Simulation summary

## Y6C2Bi3 (space group I4/mmm)
r2SCAN+rVV10 results
bare conduction-electron plasma energy Ep: 1.98 eV
minimum principal-axis bare plasma energy ħω_p,min: 0.88 eV
lowest volume plasmon energy Ep: 14.35 eV
solar energy absorption of an opaque layer: 62 %
T_vis of a 10 nm film: 35 %
spectral width of the hyperbolic regime: 0.00 eV

## La3Rh2Ge4 (space group C2/m)
r2SCAN meta-GGA results
N(EF): 0.60 per eV per atom

## BaPdIn (space group P213)
r2SCAN meta-GGA results
bulk elastic modulus: 40 GPa

## Ni2Cu3Ga8 (space group Cmmm)
r2SCAN meta-GGA results
bulk resistivity times mean free path along the axis where the product is largest: 10.7 ×10⁻¹⁶ Ω m²

## BaPtP (space group P213)
r2SCAN meta-GGA results
interband imaginary permittivity ε″ at 3 eV: 11
interband imaginary permittivity ε″ at 5 eV: 5.7

## Zr4RhCu (space group Cmmm)
r2SCAN meta-GGA results
shortest Zr–Rh distance: 2.84 Å
shortest Zr–Cu distance: 2.85 Å

## LaCrTaO6 (space group P-31c)
HSE06 hybrid DFT results
calculated smallest direct band-gap energy Eg,dir: 2.45 eV
calculated SOC-corrected band gap: 2.25 eV

## Ni3Te2Se4 (space group C2/m)
r2SCAN meta-GGA results
net spin moment: 0.00 μB/atom